Simulation summary

Formula & Case & Method & Remark & Thermodynamic transition level ε(+1/-1) relative to the valence band maximum of amorphous Si$_{3}$N$_{4}$ [eV] \\
\hline
N vacancy near the interface, SiO$_{2}$ on Si$_{3}$N$_{4}$ & a-Si$_{3}$N$_{4}$ side of interface 1, d = 0.7 Å & HISS & one site in one model; the defect moves or rebonds away from this site; the same calculation in HSE06 missed its lab check & 3.76 \\